Calculated properties

Formula & System & Method & Remark & Result \\
\hline
gaseous Si(OMe)3(dmp) & name: (3-dimethylaminopropyl)trimethoxysilane & r²SCAN-D4//ωB97X-D3(BJ) & not checked against measurements & vertical IP 7.62 eV; adiabatic IE 6.91 eV \\
gaseous Zr(NHMe)(NMe2)3 & name: tris(dimethylamido)(methylamido)zirconium & B2GP-PLYP-D3(BJ)//ωB97X-D3(BJ) & not checked against measurements & vertical IP 7.40 eV; adiabatic IE 6.75 eV \\
gaseous SnMe3(NiPr2) & name: (diisopropylamido)trimethyltin & r²SCAN-D4//ωB97X-D3(BJ) & not checked against measurements & vertical IP 6.89 eV; adiabatic IE 6.49 eV \\
gaseous CoCp(C4H6) & name: (butadiene)(cyclopentadienyl)cobalt & ωB97M-V//ωB97X-D3(BJ) & not checked against measurements; the double hybrid and the other functionals disagree & vertical IP 6.81 eV; adiabatic IE 6.40 eV \\
gaseous LaCp2H & name: bis(cyclopentadienyl)hydridolanthanum & PBE0-D3(BJ)//ωB97X-D3(BJ) & not checked against measurements & vertical IP 7.62 eV; first adiabatic ionization energy (cation relaxes to a rearranged structure) 6.32 eV; vertical first electron affinity 0.43 eV; adiabatic electron affinity E$_{ea}$ 0.54 eV; anion VDE 0.54 eV \\
gaseous AsMe2(OSiMe3) & name: dimethyl(trimethylsiloxy)arsine & CCSD(T)//ωB97X-D3(BJ) & not checked against measurements & vertical IP 8.73 eV; adiabatic IE 8.02 eV \\
gaseous MgCp(NHtBu) & name: (tert-butylamido)(cyclopentadienyl)magnesium & B2GP-PLYP-D3(BJ)//ωB97X-D3(BJ) & not checked against measurements & vertical IP 7.41 eV; adiabatic IE 7.17 eV \\
gaseous InF3(NCMe) & name: (acetonitrile)trifluoroindium & CCSD(T)//ωB97X-D3(BJ) & not checked against measurements & vertical IP 12.91 eV; adiabatic IE 11.68 eV; vertical first electron affinity 0.30 eV; AEA to a weakly bound anionic complex of fragments 1.90 eV; vertical photodetachment energy of the anion (loosely associated fragments) 4.24 eV \\